formula; space group; functional; plasma frequency [eV]; Fermi velocity vF (rms) [×10⁵ m/s]; product of resistivity and mean free path [×10⁻¹⁶ Ω m²]; plasma frequency along the direction where it is lowest [eV]; maximum plasma frequency [eV]; best-axis ρλ [×10⁻¹⁶ Ω m²]
ordered LaTe0.8S0.2; I4/mmm; r²SCAN+rVV10; 3.75; 5.34; 19.9; 2.42; 4.26; 15.6
CaY5Au6; Cmmm; DFT-r2SCAN; 4.68; 6.00; 14.5; 4.40; 4.99; 13.2
Mn-Pd-Au compound MnPd4Au; C2/m; DFT-r2SCAN; 4.96; 5.76; 13.1; 4.85; 5.18; 12.0
PtGeSi; P21/c; DFT-r2SCAN; 5.03; 6.83; 14.3; 3.84; 6.27; 10.0
Ni-Pt-Zn compound NiPt4Zn5; P4/mmm; DFT-r2SCAN; 6.77; 10.1; 11.6; 6.53; 7.21; 10.7
Y3SnCN; P-3m1; DFT-r2SCAN; 3.59; 5.60; 26.0; 0.32; 4.39; 17.4
FePd8Ag2; C2/m; DFT-r2SCAN; 4.31; 4.11; 15.3; 3.97; 4.70; 14.2
Sc-Pt-In-Ga compound Sc2Pt2InGa3; Cm; DFT-r2SCAN; 4.08; 5.62; 17.7; 3.37; 4.79; 13.1